Computed values

tetragonal P42/nmc Hf0.5Zr0.5O2 with Al and P substituting 9.38% and 9.38% of the cations, respectively, fully relaxed, single Hf13Zr13Al3P3O64 SQS by HSE06 on r2SCAN+rVV10 geometries (remark: the same calculation in r2SCAN+rVV10 missed its lab check; the tetragonal cell is distorted, and is tetragonal only on average) → E − E_mono -51.5 meV per formula unit
Si-doped t-Hf0.5Zr0.5O2 (P42/nmc, 18.8% Si on cation sites), fully relaxed, single Hf13Zr13Si6O64 SQS by PBEsol (remark: the same calculation in r2SCAN+rVV10 missed its lab check; the monoclinic phase is strongly distorted; the tetragonal cell is distorted, and is tetragonal only on average) → E − E_mono -17.6 meV per formula unit
antipolar orthorhombic Pbca HfO2 with a carbon cation fraction of 12.5%, fully relaxed, single Hf28C4O64 SQS by PBEsol (remark: not checked against measurements) → E − E_mono 83.7 meV per formula unit
antipolar orthorhombic (Pbca) Hf0.5Zr0.5O2 with Ti on 37.5% of the cation sites, stress-free, one quasi-random Ti12Hf10Zr10O64 cell by LDA (remark: not checked against measurements) → E − E_mono 64.6 meV per formula unit
antipolar Pbca-ZrO2 with 18.8% of the host cations replaced by neodymium and 4.69% of the oxygen sites left vacant to compensate, fully relaxed, single Zr26Nd6O61 SQS by PBEsol (remark: not checked against measurements) → E − E_mono 0.4 meV per formula unit
tetragonal (P42/nmc) ZrO2 with Si on 12.5% of the cation sites, stress-free, one quasi-random Zr28Si4O64 cell by r2SCAN+rVV10 (remark: this method missed its lab check; the monoclinic phase is strongly distorted; a more distorted form of the stress-free monoclinic phase is lower; the tetragonal cell is distorted, and is tetragonal only on average) → E − E_mono -73.7 meV per formula unit
antipolar orthorhombic Pbca HfO2 with a titanium cation fraction of 37.5%, fully relaxed, single Hf20Ti12O64 SQS by HSE06 on r2SCAN+rVV10 geometries (remark: not checked against measurements) → E − E_mono 103.3 meV per formula unit
Ti-doped t-ZrO2 (P42/nmc, 37.5% Ti on cation sites), fully relaxed, single Zr20Ti12O64 SQS by r2SCAN (remark: the same calculation in r2SCAN+rVV10 missed its lab check; the tetragonal cell is distorted, and is tetragonal only on average) → E − E_mono 32.4 meV per formula unit
tetragonal P42/nmc phase of ZrO2 with 12.5% Si on cation sites, the dopants filling neighbouring cation planes one after another, planes normal to the polar phase's c axis, Zr28Si4O64 cell at its equilibrium lattice parameters by HSE06 on r2SCAN+rVV10 geometries (remark: the same calculation in r2SCAN+rVV10 missed its lab check; the monoclinic phase is strongly distorted) → E − E_mono -60.4 meV per formula unit
tetragonal (P42/nmc) Hf0.5Zr0.5O2 with Y on 9.38% of the cation sites and P on 9.38% of the cation sites, stress-free, one quasi-random Hf13Zr13Y3P3O64 cell by r2SCAN+rVV10 (remark: this method missed its lab check; a more distorted form of the stress-free monoclinic phase is lower; the tetragonal cell is distorted, and is tetragonal only on average) → E − E_mono -144.4 meV per formula unit
non-polar orthorhombic (Pbcn) ZrO2 with Sn on 37.5% of the cation sites, stress-free, one quasi-random Zr20Sn12O64 cell by r2SCAN (remark: not checked against measurements; the monoclinic phase is strongly distorted) → E − E_mono -2.7 meV per formula unit
non-polar orthorhombic (Pbcn) Hf0.5Zr0.5O2 with Sn on 37.5% of the cation sites, stress-free, one quasi-random Sn12Hf10Zr10O64 cell by r2SCAN+rVV10 (remark: not checked against measurements; the monoclinic phase is strongly distorted) → E − E_mono -4.3 meV per formula unit